Q: What does DFT-PBE give for V_Cd⁰ (site 5 of 6) in Cd6SSe5 (Cm, No. 8) (24 atoms per supercell) (remark: doubtful)?
A: The net spin moment of the cell is 0.333 μB and the largest spin moment on one atom is 0.076 μB.

Task: estimate the PBE+D3 result for Ge substituting for Al in AlN (F-43m) (1 in 27) (remark: doubtful).
Answer: net spin moment of the cell 0.000 μB and largest spin moment on one atom 0.000 μB

Q: What does vdW-DF-C09 give for Fe_Mo (next to 6 Te) in Mo2SSeTe2 (P3m1, No. 156) (1 of 8 replaced)?
A: The net spin moment of the cell is 2 μB and the largest spin moment on one atom is 1.998 μB.

Q: What does DFT-PBE give for Y_Zr in HfZr2TiO8 (hafnium zirconium titanium oxide) (P-42m, No. 111) (1 of 4 replaced)?
A: The net spin moment of the cell is 1 μB and the largest spin moment on one atom is 0.102 μB.

Q: What does optB88-vdW give for Ba_Lu in lutetium fluoride (P-3m1, No. 164) (1 of 9 replaced) (remark: doubtful: a missing or small moment may come from starting with too little spin, or none)?
A: The net spin moment of the cell is 0.000 μB and the largest spin moment on one atom is 0.000 μB.

Q: What does SCAN give for a vanadium-for-Mn substitution in RbMnSb (rubidium manganese antimonide) (P4/nmm, No. 129) (-1.5% biaxial strain in the (001) plane (indexed on the ordered cell), 1 in 8)?
A: The net spin moment of the cell is 2 μB and the largest spin moment on one atom is 4.095 μB.

Q: What does DFT-PBE give for a neutral Li interstitial in LiBr (P63/mmc) (48-atom cell) (remark: doubtful)?
A: The net spin moment of the cell is 0.248 μB and the largest spin moment on one atom is 0.004 μB.

Q: What does DFT-PBEsol give for a neutral Mg vacancy (site 2 of 2) in CdMg2ZnO4 (Pm) (32-atom cell)?
A: The net spin moment of the cell is 2 μB and the largest spin moment on one atom is 0.322 μB.

Q: What does DFT-PBEsol give for Ni_Se⁰ in KNi2Se2 (potassium nickel selenide) (I4/mmm, No. 139) (25 atoms per supercell) (remark: doubtful)?
A: The net spin moment of the cell is 0.524 μB and the largest spin moment on one atom is 0.075 μB.

Task: estimate the RPBE result for V_Zr⁰ in ordered Hf0.5Zr0.5O2 (P21/m, No. 11) (24 atoms per supercell).
Answer: net spin moment of the cell 3.976 μB and largest spin moment on one atom 0.646 μB

Task: estimate the PBE+D3(BJ) result for As_Se (5-fold site) in ordered Sb2S1.5Se1.5 (Pmc21, No. 26) (1 of 12 replaced) (remark: doubtful: the moment doesn't fit the electron count, so bands are partly filled on this k-mesh).
Answer: net spin moment of the cell 0.685 μB and largest spin moment on one atom 0.115 μB

Task: estimate the DFT-PBE result for Zn_Li in lithium fluoride (I4/mmm, No. 139) (1-in-16 doping, with +0.5% equibiaxial strain parallel to (001)).
Answer: net spin moment of the cell 1 μB and largest spin moment on one atom 0.221 μB

Task: estimate the DFT-PBE result for Mn substituting for Mo in Mo4GaS8 (F-43m) (1 in 8).
Answer: net spin moment of the cell 0.934 μB and largest spin moment on one atom 0.162 μB

Q: What does DFT-PBE give for a neutral B-on-P antisite (site 2 of 4) in AlGaB2P4 (P3m1) (32-atom cell)?
A: The net spin moment of the cell is 0.000 μB and the largest spin moment on one atom is 0.000 μB.

Q: What does PBE+D3 give for V_Sn⁰ in cubic barium stannate (40 atoms per supercell) (remark: doubtful: the moment doesn't fit the electron count, so bands are partly filled on this k-mesh)?
A: The net spin moment of the cell is 3.334 μB and the largest spin moment on one atom is 0.275 μB.

Task: estimate the DFT (LDA) result for Co_Al⁰ (next to 6 Al, 4 Co and 4 Ir) in intermetallic IrCoCuAl3 (P4mm, No. 99) (24 atoms per supercell) (remark: doubtful).
Answer: net spin moment of the cell 3.774 μB

Task: estimate the DFT-PBE result for Te_Br in ordered NaBr0.75Cl0.25 (Pm-3m, No. 221) (doped with 8.33% tellurium).
Answer: net spin moment of the cell 1 μB and largest spin moment on one atom 0.490 μB

Q: What does PBEsol+D3 give for Cl_O (site 2 of 2) in SrCaAu4O8 (strontium calcium gold oxide) (I-4, No. 82) (doped with 6.25% chlorine) (remark: doubtful: the moment doesn't fit the electron count, so bands are partly filled on this k-mesh)?
A: The net spin moment of the cell is 0.804 μB and the largest spin moment on one atom is 0.170 μB.

Task: estimate the DFT-PBE result for Ge_Al in wurtzite aluminum arsenide (P63mc, No. 186) (1 of 24 replaced) (remark: doubtful).
Answer: net spin moment of the cell 0.000 μB and largest spin moment on one atom 0.000 μB

Q: What does DFT-PBEsol give for Fe_Si (site 1 of 2) in alpha-silicon nitride (1 of 12 replaced)?
A: The net spin moment of the cell is 4 μB and the largest spin moment on one atom is 3.250 μB.

Task: estimate the PBE+D3(BJ) result for F_i⁰ in gallium nitride (36 atoms per supercell) (remark: doubtful).
Answer: net spin moment of the cell 0.000 μB and largest spin moment on one atom 0.000 μB

Task: estimate the DFT-PBE result for neutral vanadium on the Si site in VCoSi (vanadium cobalt silicide) (F-43m, No. 216) (24 atoms per supercell) (remark: doubtful: the moment doesn't fit the electron count, so bands are partly filled on this k-mesh).
Answer: net spin moment of the cell 0.719 μB and largest spin moment on one atom 0.293 μB

Task: estimate the DFT-PBE result for W_Ta in barium yttrium tantalate (Fm-3m, No. 225) (1 of 4 replaced) (remark: doubtful).
Answer: net spin moment of the cell 0.333 μB and largest spin moment on one atom 0.216 μB

Q: What does vdW-DF-cx give for a neutral Mg-on-Fe antisite in MgFe2O4 (I41/amd) (28-atom cell)?
A: The net spin moment of the cell is 5.909 μB and the largest spin moment on one atom is 3.652 μB.